Simulation summary

Compound, Space group, System, Method, Result
Be4S3O, P-43m, -, HSE06, calculated smallest direct gap 3.506 eV
Mo1 S3 Sn2 Te3, P3m1, -, optB88-vdW, average volume per atom 26.5 Å3/atom
Ga4Al3P3Sb4, R3m, -, PBEsol, average volume per atom 25.0 Å3/atom
Nb1 Ni1 Sn1, F-43m, 4.5 GPa, LDA, lowest zone-centre optic mode frequency (negative when imaginary) 209.7 cm-1